{"compound": "interface between Ir₃Mo and a-HfO₂", "method": "r²SCAN with HSE06 band edges", "remark": "a learned potential made the glass; doubtful", "p-type SBH [eV]": 3.28}
{"compound": "CoZn on amorphous HfO2", "method": "r²SCAN with HSE06 band edges", "remark": "a learned potential made the glass; doubtful", "p-type SBH [eV]": 4.05}
{"compound": "Ni3Al on amorphous Al2O3", "method": "r²SCAN with HSE06 band edges", "remark": "a learned potential made the glass; doubtful", "p-type SBH [eV]": 4.12}
{"compound": "interface between FeSc and a-Al₂O₃", "method": "r²SCAN with HSE06 band edges", "remark": "a learned potential made the glass; doubtful", "p-type SBH [eV]": 4.90}
{"compound": "interface between Ti₃Sn and a-ZrO₂", "method": "r²SCAN with HSE06 band edges", "remark": "a learned potential made the glass; doubtful", "p-type SBH [eV]": 4.09}
{"compound": "interface between CrTa and a-ZrO₂", "method": "r²SCAN with HSE06 band edges", "remark": "a learned potential made the glass; doubtful", "p-type SBH [eV]": 3.94}
{"compound": "interface between Mo₃Sc and a-HfSiO₄", "method": "r²SCAN with HSE06 band edges", "remark": "a learned potential made the glass; doubtful", "p-type SBH [eV]": 4.98}
{"compound": "interface between SbSn and a-Al₂O₃", "method": "r²SCAN with HSE06 band edges", "remark": "a learned potential made the glass; doubtful", "p-type SBH [eV]": 4.11}